First-principles data

LaCo2Ga5 (Immm), (010) surface, 6.8 Å film
functional: r2SCAN
work function φ: 4.17 eV

MnAu2Ag6 (P-1)
functional: HISS
calculated band gap Eg: 0.00 eV

monoclinic Cs2AuCdO (P21/m), (010) slab, 4.9 Å thick film
functional: r2SCAN
surface energy: 0.24 J/m²

orthorhombic ordered Mg0.25Cd0.75Se0.25Te0.75 (Pmm2), v_Te (q = 0) center (site 1 of 3), 32-atom cell, μi = μi(pure element)
functional: HSE06
remark: doubtful: it includes the strain energy of another functional's geometry
ΔEf: 2.90 eV

monoclinic ordered Mg0.5Cd0.5Te (Cm), (010) slab, 6.9 Å thick film
functional: r2SCAN
valence band maximum below the vacuum level: 5.75 eV

orthorhombic Ba2SrGe6 (Immm), (100) slab, 9.3 Å thick film
functional: GAM
calculated band gap Eg: 0.00 eV

cubic VCo3 (Pm-3m), Ni_V center, 1 of 8 replaced
functional: r2SCAN+rVV10
remark: doubtful
average DOS within approximately ±0.4 eV of the Fermi level: 0.776 states/eV per atom
spin polarization near the Fermi level: -83.69 %
cell spin magnetic moment: 19.14 μ_B
maximum site-projected spin moment: 1.394 μ_B

K3NbO2S2 (Fmm2), (110) surface, 17.2 Å film
functional: r2SCAN
calculated direct band gap: 3.198 eV

trigonal Ba2Sr7 (P-3m1)
functional: PBEsol
average DOS within approximately ±0.2 eV of the Fermi level: 1.274 states/eV per atom
polycrystalline shear modulus in the Voigt-Reuss-Hill approximation: 6.64 GPa
E_VRH: 16.77 GPa
elastic stiffness c11: 26.08 GPa
elastic stiffness c12: 6.56 GPa
elastic stiffness c13: 2.73 GPa

orthorhombic NiAg2Cu5 (Pmmm), v_Ni (q = 0) center, 32 atoms per supercell
functional: r2SCAN
average DOS within approximately ±0.4 eV of the Fermi level: 0.392 states/eV per atom

tetragonal HfV2WO10 (P4), Va_O (q = 0) center (next to 1 V), 28 atoms per supercell
functional: HSE06
calculated energy gap between occupied and unoccupied states: 2.075 eV
cell spin magnetic moment: 2 μ_B
maximum site-projected spin moment: 0.733 μ_B

orthorhombic PtZn3 (Pmmn), (100) slab, 8.7 Å thick film
functional: r2SCAN
work function φ: 4.79 eV